Crystal, Case, Theory, Remark, Intensity-weighted harmonic frequency ΣI_iω_i/ΣI_i [cm⁻¹]
α-quartz SiO₂(10-10) with 7.6 vicinal silanols per nm², "band of the rock of CH3 bonded to Si (mixed with the antisymmetric Si-C stretch of CH3 bonded to Si; the 2nd highest in wavenumber of 3 such; 2 modes per cell) at the reacting site after the step O-H* + SiMe3(NMe2) → O-SiMe3* + HNMe2, slab model with a cell area of 1.3 nm²", HSE06-D3(BJ), such values missed their lab check in r2SCAN+rVV10; the product may have lower forms, 776